Task: estimate the r2SCAN+U result for BiO10V5 (space group P1, #1).
Answer: mean atomic volume 11.4 Å³/atom

Q: What does DFT-HSE06 give for O6Pd2Pu (space group P-31m, #162)?
A: The calculated lowest direct bandgap is 2.84 eV.

Task: estimate the r2SCAN+rVV10 result for TlCdAsBr6 (space group P312).
Answer: electron effective mass in the ab plane 1.2 mₑ and me*[001] 0.68 mₑ

Task: estimate the DFT-r2SCAN result for Y4Ni2GaGe4 (space group C2/m).
Answer: shortest Ni–Ge bond length 2.36 Å, shortest Ga–Ge bond length 2.77 Å and shortest Y–Ge bond length 2.88 Å

Task: estimate the r2SCAN+U+rVV10 result for Cl6CrInSn (space group P312, #149).
Answer: shortest Cr–Cl bond length 2.37 Å, shortest Sn–Cl bond length 2.83 Å and shortest In–Cl bond length 3.09 Å

Q: What does DFT-r2SCAN give for Au5Ge2Sb2 (space group C2/m)?
A: The mean atomic volume is 22.4 Å³/atom.

Q: What does DFT-r2SCAN give for Y4RhSb (space group P21/m)?
A: The ρ × λ (worst axis) is 56.7 ×10⁻¹⁶ Ω m².

Q: What does DFT-r2SCAN give for Ba3O6W (space group R-3, #148)?
A: The electron DOS effective mass is 2.3 mₑ, the effective density of states in the conduction band at 300 K is 8.9e+19 cm^-3, the energy separation between the two lowest conduction bands is 0.22 eV, the hole effective mass mp* is 8.4 mₑ, the hole DOS mass mdh is 15 mₑ and the effective density of states at the valence band edge at 300 K is 1.5e+21 cm^-3.